{"formula": "amorphous InGaZnO4 (cooled at 3 K/ps)", "case": "Zn atom (bonded to 4 O at 1.94 to 1.99 Å), defect-free, quenched sample 2", "xc": "HSE06 on r2SCAN geometries", "remark": "such values missed their lab check; a learned potential made the glass", "zinc-67 quadrupolar coupling C_Q [MHz]": 20.5}